First-principles data

Task: estimate the r2SCAN with HSE06 band edges result for N_O in Ga3ZnON3 in P1 (site 1a at 0.16 0.83 0.45, in equilibrium with the phases into which the crystal would decompose) (remark: further charges may be stable).
Answer: formation energy with Fermi level at valence band top (charge +1) 2.59 eV, formation energy with Fermi level at valence band top (charge 0) 2.17 eV and formation energy with Fermi level at valence band top (charge -1) 2.51 eV